{"formula": "Ni replacing Si at the Σ5 (210) symmetric tilt boundary about [001] in fluorite-structured NiSi2", "case": "silicon site, 0.2 Å from the GB plane, single antisite in a boundary cell of 1.30 nm²", "xc": "r²SCAN", "remark": "not checked against measurements", "segregation energy from a substitutional site in bulk NiSi2 (negative if bound) [eV]": -0.21}